DFT results

Formula & Symmetry & Case & Method & Remark & Result \\
\hline
BaSrAl$_7$Ga & Cm & - & PBE+D3(BJ) & doubtful: it includes the strain energy of another functional's geometry & ΔE$_f$ -0.26 eV per atom \\
anhydrite (CaSO$_4$) & - & neutral S vacancy, 36-atom cell, from the pure elements & LDA & doubtful: it includes the strain energy of another functional's geometry & defect formation enthalpy ΔH$_f$ 13.76 eV \\